## NH₂ adsorbate layer on the mixed Mo–Si termination of tetragonal MoSi₂(110), slab area 1.25 × 10⁻¹⁴ cm² per cell
optB88-vdW//rev-vdW-DF2 results
remark: not checked against measurements; the surface itself rearranges; at best metastable in rev-vdW-DF2; lies above a mixture of thinner and denser layers in rev-vdW-DF2
adsorbate formation energy averaged over the layer, 13.6 nm⁻², with chemical potentials set by NH₃(g) and H₂(g): -0.17 eV